{"compound": "Si2CSn", "space_group": "Fmm2", "system": "+2% [001] uniaxial strain", "method": "LAK", "energy difference ΔE with respect to the unstrained lattice [meV/atom]": 3.676, "uniaxial stress σ (positive in tension) [GPa]": 3.218}
{"compound": "InAlP2", "space_group": "P-4m2", "system": "-1.2% uniaxial strain along [100]", "method": "r2SCAN meta-GGA", "energy difference ΔE with respect to the unstrained lattice [meV/atom]": 1.220, "uniaxial stress σ (positive in tension) [GPa]": -1.391}
{"compound": "GeSiC2", "space_group": "P-6m2", "system": "+1.5% shear strain between [11-20] and [0001]", "method": "MACE-MPA-0+D3(BJ) (machine-learned potential)", "remark": "doubtful: it relaxed to a cell whose proportions differ from the given one's by over 8%", "energy difference ΔE with respect to the unstrained lattice [meV/atom]": -0.022, "shear stress [GPa]": -0.027}
{"compound": "Ge5Si", "space_group": "P3m1", "system": "+0.75% biaxial strain parallel to (11-20)", "method": "r²SCAN+rVV10", "energy difference ΔE with respect to the unstrained lattice [meV/atom]": 1.397, "⟨σ∥⟩ (tension positive) [GPa]": 1.362}
{"compound": "SnSi5", "space_group": "I-4m2", "system": "+1.5% biaxial strain parallel to (001)", "method": "DFT (PBEsol)", "energy difference ΔE with respect to the unstrained lattice [meV/atom]": 4.225, "⟨σ∥⟩ (tension positive) [GPa]": 2.040}
{"compound": "AlB2N3", "space_group": "I-4m2", "system": "+0.5% biaxial strain parallel to (100)", "method": "PET-OMat-S (machine-learned potential)", "energy difference ΔE with respect to the unstrained lattice [meV/atom]": 0.802, "⟨σ∥⟩ (tension positive) [GPa]": 3.571}
{"compound": "B2AsSb", "space_group": "R3m", "system": "+1.5% uniaxial strain along [0001], other dimensions held", "method": "MACE-MPA-0 (machine-learned potential)", "energy difference ΔE with respect to the unstrained lattice [meV/atom]": 2.558, "uniaxial stress σ (positive in tension) [GPa]": 3.337}
{"compound": "anatase TiO2", "space_group": "I41/amd", "system": "+2% biaxial strain in the (001) plane, other dimensions held", "method": "Buckingham (force field)", "energy difference ΔE with respect to the unstrained lattice [meV/atom]": 13.79, "⟨σ∥⟩ (tension positive) [GPa]": 9.149}